Calculated properties

| Crystal | Space group | Case | Method | Remark | Result |
|---|---|---|---|---|---|
| diamond cubic Si | Fd-3m | B on Si's site next to Ga on Si's site | HSE06 | shallow levels aren't counted | q<sub>max</sub> (most positive stable charge) 0 e; lowest stable q -2 e |
| InGaZnO4 | P2/m | Si on Ga's site next to interstitial F, an ordered alloy | HSE06 | Si_Ga–F_i(+2) can rearrange into a lower defect; Si_Ga–F_i can rearrange into a lower defect; the host may rearrange around Si_Ga–F_i(+2); shallow levels aren't counted | q<sub>max</sub> (most positive stable charge) 2 e |
| monoclinic O<sub>2</sub>Zr | - | Ca–Sr defect pair (Ca<sub>Zr</sub>–Sr<sub>Zr</sub>) | HSE06 | the host may rearrange around Ca_Zr–Sr_Zr(+1); a lower state of Ca_Zr–Sr_Zr(+1) may be missing; shallow levels aren't counted | q<sub>max</sub> (most positive stable charge) 1 e |
| monoclinic HfO<sub>2</sub> | P2<sub>1</sub>/c, no. 14 | Lu–Si defect pair (Lu<sub>Hf</sub>–Si<sub>Hf</sub>) | HSE06 | the host may rearrange around Lu_Hf–Si_Hf(+1); shallow levels aren't counted | q<sub>max</sub> (most positive stable charge) 1 e |
| sapphire (Al<sub>2</sub>O<sub>3</sub>) | - | Hf–Si defect pair (Hf<sub>Al</sub>–Si<sub>Al</sub>) | HSE06 | shallow levels aren't counted | q<sub>max</sub> (most positive stable charge) 2 e |
| 2H-MoS2 | P63/mmc | C on S's site next to Nb on Mo's site | HSE06 | shallow levels aren't counted | q<sub>max</sub> (most positive stable charge) -1 e; lowest stable q -2 e |
| HfZrO4 | Pc | Ga on Hf's site next to Mg on Hf's site, an ordered alloy | HSE06 | the host may rearrange around Ga_Hf–Mg_Hf(+2); shallow levels aren't counted | q<sub>max</sub> (most positive stable charge) 2 e |
| beta-Si3N4 | P63/m | Hf on Si's site next to O on N's site | HSE06 | shallow levels aren't counted | q<sub>max</sub> (most positive stable charge) 1 e; lowest stable q -3 e |